DFT results

harmonic transition-state theory on r2SCAN+rVV10//rev-vdW-DF2 gives the dmbd (2,3-dimethylbutadiene) H-loss step Ru(dmbd)(CO)$_{3}$* → Ru(CH$_{3}$C(CH)C(CH$_{2}$)CH$_{3}$)(CO)$_{3}$* + H* on Ru(0001) precovered with 7.5 CO per nm² (1.59 nm² cell, dmbd: 2,3-dimethylbutadiene) (remark: the same calculation in rev-vdW-DF2 missed its lab check on clean surfaces' barriers; the barrier may be too high, as the path starts above the reactants' lowest state; only an estimate, as no saddle converged; may be too fast, as any rise to the separated fragments isn't counted) a log10 of the forward rate constant in s⁻¹ at 200 °C of 4.2, a log10 of the forward rate constant in s⁻¹ at 300 °C of 5.8, a log10 of the forward rate constant in s⁻¹ at 400 °C of 7.0 and a decadic logarithm of the reactive sticking coefficient at 300 °C in the absence of blocking by the layer of 0.0.
harmonic transition-state theory on optB88-vdW//rev-vdW-DF2 gives O$_{2}$(ad) → 2 O(ad) on the MeCp-precovered Ir(211) surface, 1.6 MeCp per nm² (surface cell area 1.82 nm²) (remark: the same calculation in rev-vdW-DF2 missed its lab check on clean surfaces' barriers; an adsorbed state may be short-lived; no saddle was found on the path) a log10 of the forward rate constant in s⁻¹ at 200 °C of 12.9, a log10 of the forward rate constant in s⁻¹ at 300 °C of 13.0 and a log10 of the forward rate constant in s⁻¹ at 400 °C of 13.0.
harmonic transition-state theory on r2SCAN+rVV10//rev-vdW-DF2 gives the reaction Rh(cod)(Cp)* → Rh(cyclo[CCHCHCHCH])(cod)* + H* on Rh(111) precovered with 7.6 O per nm² (1.57 nm² cell, cod: 1,5-cyclooctadiene) (remark: the same calculation in rev-vdW-DF2 missed its lab check on clean surfaces' barriers; the layer rearranges into a higher form than its reference, and a lower one may exist; the layer has a lower arrangement that the search missed; the search may have missed a lower arrangement of the layer; the slab's lower magnetic state isn't used; may be too fast, as any rise to the separated fragments isn't counted) a log10 of the forward rate constant in s⁻¹ at 200 °C of 8.6, a log10 of the forward rate constant in s⁻¹ at 300 °C of 9.4 and a log10 of the forward rate constant in s⁻¹ at 400 °C of 9.9.